DFT-r2SCAN predicts that V2CrIr9 (space group P4/mmm) has an elastic tensor component C33 of 558.3 GPa, an elastic tensor component C44 of 273.3 GPa, a Poisson's ratio (Voigt–Reuss–Hill average) of 0.223, a polycrystalline longitudinal sound velocity of 5.797 km/s, a transverse elastic wave velocity in the polycrystal of 3.462 km/s and an elastic-constant Debye temperature TD of 475.2 K.